DFT results

We ran DFT (PBEsol) on BiSi$_3$ (Im$\bar{3}$m) and found that its average DOS within approximately ±0.2 eV of the Fermi level is 0.541 states/eV per atom. We ran GFN1-xTB (tight binding) on PbSi$_3$C$_2$Ge$_2$ (P3m1) (at 4 GPa) and found that its average DOS within approximately ±0.2 eV of the Fermi level is 0.236 states/eV per atom. When ZrS2 (Fm-3m) is calculated with DFT (PBEsol) (remark: doubtful), the average DOS within approximately ±0.2 eV of the Fermi level is 0.199 states/eV per atom. We ran r2SCAN meta-GGA on FeNiN (P4/mmm) (+1% biaxial strain in the (001) plane) and found that its average DOS within approximately ±0.2 eV of the Fermi level is 0.600 states/eV per atom, its average Fermi velocity is 3.017 10⁵ m/s, its spin polarization ratio near the Fermi energy is -17.53 % and its maximum local spin moment is 2.899 Bohr magnetons. When Nb2AsP (Imm2) is calculated with DFT (PBEsol) (remark: doubtful), the average DOS within approximately ±0.2 eV of the Fermi level is 0.172 states/eV per atom and the average Fermi velocity is 3.136 10⁵ m/s. We ran DFT-LDA on Au4InAg (R3) and found that its average DOS within approximately ±0.2 eV of the Fermi level is 0.305 states/eV per atom. We ran DFT (PBE) on Pd3AuCuSn (P3m1) and found that its average DOS within approximately ±0.2 eV of the Fermi level is 0.405 states/eV per atom, its direction-averaged Drude plasma frequency is 5.578 eV, its ab-plane unscreened plasma frequency is 5.983 eV, its intraband plasma frequency ω$_p$ (E ∥ c) is 4.661 eV, its ρ$_{0λ}$ averaged over transport directions is 11.14 10⁻¹⁶ Ω m² and its (ρλ)_ab is 9.956 10⁻¹⁶ Ω m². When CoPt$_2$Si$_6$ (Immm) is calculated with DFT-LDA, the average DOS within approximately ±0.2 eV of the Fermi level is 0.167 states/eV per atom.